Simulation summary

When Al2Ge4O11 (P-1, no. 2) (-1% strain applied along the [010] axis) is calculated with HSE06@PBE, the calculated band gap is 4.20 eV.

We ran PBE on HfTiSi2C4 (P3m1) (+3% biaxial strain in the (0001) plane, other dimensions held) and found that its calculated band gap is 1.12 eV.